At the r2SCAN level, trigonal TaAl2O5 [P3, no. 143] shows a density of 6.71 g/cm³, an energy above competing phases of 71 meV/atom and a cohesive energy of 6.76 eV/atom.

At the r2SCAN level, cubic Ti8C [Fm-3m, no. 225] shows a density of 4.54 g/cm³, an energy above competing phases of 96 meV/atom, a cohesive energy of 5.16 eV/atom and a states at Fermi level of 0.72 per eV per atom.

At the r2SCAN level, tetragonal W9Si [P4/mmm, no. 123] shows a density of 18.00 g/cm³, an energy above competing phases of 111 meV/atom, a cohesive energy of 7.57 eV/atom and a states at Fermi level of 0.34 per eV per atom.

At the r2SCAN level, Ba2HfNbTe6 [P1] shows a magnetic moment of 0.00 μB/atom.

According to r2SCAN, Zr2Ta2Mn3 [I4/mmm] has a largest atomic moment of 3.17 μB, a magnetisation of 0.00 T and a size of the spin polarisation at Fermi level of 0.00 %.

According to r2SCAN, cubic PdMnNb6 [Pm-3, no. 200] has a bulk modulus of 176 GPa.

At the r2SCAN+rVV10 level, monoclinic VMgBiO5 [P2_1/c, no. 14] shows a shear modulus of 45 GPa and a Young's modulus of 114 GPa.

According to r2SCAN, hexagonal InO (indium(II) oxide) [P6_3/mmc, no. 194] (without spin polarization) has a formation energy of -1.45 eV/atom.

According to r2SCAN+U, hexagonal FeOF (iron(III) oxyfluoride) [P-6m2, no. 187] has a formation energy of -2.02 eV/atom.

According to r2SCAN, hexagonal OsTa3Zr3Si2 [P-62m, no. 189] has a formation energy of -0.57 eV/atom.

According to r2SCAN+U, monoclinic HfFeNiO5 [Pc, no. 7] has a density of 7.46 g/cm³ and an energy above competing phases of 92 meV/atom.

According to r2SCAN+U+rVV10, rhombohedral Ni2NdSbO6 [R3, no. 146] (remark: 4f moments left out) has a largest atomic moment of 1.67 μB, a magnetisation of 0.00 T and a lead of parallel spins over the best other order of -42 meV per magnetic atom.

At the r2SCAN+rVV10 level, trigonal MoNbCo2S6 [P3m1, no. 156] shows a formation energy of -0.85 eV/atom.

At the r2SCAN level, tetragonal GaCr2Ge [I4/mcm, no. 140] shows a largest atomic moment of 3.28 μB, a magnetisation of 0.00 T, a size of the spin polarisation at Fermi level of 0.00 % and a lead of parallel spins over the best other order of -234 meV per magnetic atom.

According to r2SCAN, tetragonal GaCuMn2 [P4/mmm, no. 123] has a formation energy of -0.10 eV/atom.

At the r2SCAN level, tetragonal Zn2SrAsP [I4mm, no. 107] shows a density of 5.16 g/cm³, an energy above competing phases of 86 meV/atom and a cohesive energy of 2.94 eV/atom.

At the r2SCAN+rVV10 level, tetragonal Cu3YSb3 [P4/nmm, no. 129] shows a formation energy of -0.17 eV/atom.

According to r2SCAN, triclinic Ba6Si [P-1, no. 2] has a magnetic moment of 0.06 μB/atom.

According to r2SCAN+rVV10, orthorhombic Bi5Ga3 [Pmn2_1, no. 31] has a density of 8.02 g/cm³, an energy above competing phases of 25 meV/atom, a cohesive energy of 2.70 eV/atom and a states at Fermi level of 0.05 per eV per atom.

At the r2SCAN+rVV10 level, monoclinic HfCrNSe2 [C2/m, no. 12] shows a density of 7.70 g/cm³, an energy above competing phases of 49 meV/atom and a cohesive energy of 5.47 eV/atom.

According to r2SCAN+rVV10, orthorhombic MoAl2GaTe6 [Pnma, no. 62] has a formation energy of -0.39 eV/atom.

At the r2SCAN+U level, CaMn(PO4)2 [C2/m] shows a density of 3.41 g/cm³ and an energy above competing phases of -2 meV/atom.

At the r2SCAN+rVV10 level, GeRuTeO7 [C2] shows a largest atomic moment of 0.96 μB and a magnetisation of 0.00 T.

At the r2SCAN+U level, orthorhombic Cu2ZnMnAs2O8 [Pmma, no. 51] shows a formation energy of -1.41 eV/atom.

At the r2SCAN level, tetragonal CuCs2F6 [I4/mmm, no. 139] shows a calculated band gap of 0.41 eV.

At the r2SCAN+rVV10 level, orthorhombic ordered Ta0.5Nb0.5S2 [Pmma, no. 51] shows a volume of 19.6 Å³/atom.

According to r2SCAN, rhombohedral Ru2BaO5 [R3m, no. 160] has a formation energy of -1.70 eV/atom.

According to r2SCAN, rhombohedral Mo3AlO6 [R-3, no. 148] (remark: the magnetic order is undecided) has a largest atomic moment of 0.57 μB, a magnetisation of 0.00 T, a size of the spin polarisation at Fermi level of 0.00 % and a lead of parallel spins over the best other order of -3.8 meV per magnetic atom.

At the r2SCAN level, tetragonal RuCo4Y4CaC5 [P4_2/m, no. 84] shows a shear modulus of 64 GPa and a Young's modulus of 165 GPa.

At the r2SCAN level, trigonal Al2Ni2Si [P-3m1, no. 164] shows a bulk modulus of 164 GPa.

According to r2SCAN+rVV10, orthorhombic Ir2SnO6 [Pmn2_1, no. 31] (remark: the magnetic order is undecided) has a magnetic moment of 0.01 μB/atom.

At the r2SCAN+rVV10 level, a (1 1 -5)-oriented surface of monoclinic Ti3Sc2Sb2S12 [C2/m, no. 12] (remark: perhaps lowered by a distortion) shows a surface energy of 0.58 J/m2.